{"formula": "Na2MgPb", "sg": "P63/mmc", "xc": "SevenNet-l3i5+D3(BJ) (machine-learned potential)", "E_form [eV per atom]": -0.13}
{"formula": "ordered YSc0.5In0.5N2", "sg": "R-3m, rhombohedral", "xc": "PBEsol", "E_form [eV per atom]": -1.40}
{"formula": "ordered Ba0.5Sr0.5ZrO3", "sg": "I-42m, tetragonal", "xc": "PBE", "remark": "doubtful: it includes the strain energy of another functional's geometry", "E_form [eV per atom]": -3.25}
{"formula": "Ge2SiN4", "sg": "P21/m", "xc": "MACE-MPA-0+D3(BJ) (machine-learned potential)", "E_form [eV per atom]": -0.56}
{"formula": "Ni2GaSb", "sg": "Pmn21, orthorhombic", "xc": "PBEsol", "E_form [eV per atom]": -0.30}
{"formula": "InAuPdSn", "sg": "P3m1, trigonal", "xc": "PBE", "remark": "doubtful: it includes the strain energy of another functional's geometry", "E_form [eV per atom]": -0.33}
{"formula": "ε-Ag3Sn", "sg": "Pmmn", "xc": "PBEsol", "E_form [eV per atom]": -0.05, "measured": "formation enthalpy -16.8 kJ/mol (298 K)"}
{"formula": "CdHgZnS3", "sg": "P3m1, trigonal", "xc": "PBE", "E_form [eV per atom]": -0.49}
{"formula": "Rh4SbAs", "sg": "R-3m", "xc": "PET-OMAD-S (machine-learned potential)", "E_form [eV per atom]": -0.36}
{"formula": "ordered Al0.875Ga0.125", "sg": "Fm-3m, cubic", "xc": "PBEsol", "E_form [eV per atom]": 0.00}
{"formula": "ordered W0.5Mo0.5Pt", "sg": "Pmm2, orthorhombic", "xc": "PBEsol", "E_form [eV per atom]": -0.32}
{"formula": "SrNi2Ge2", "sg": "I4/mmm, tetragonal", "xc": "PBE", "remark": "doubtful: it includes the strain energy of another functional's geometry", "E_form [eV per atom]": -0.44}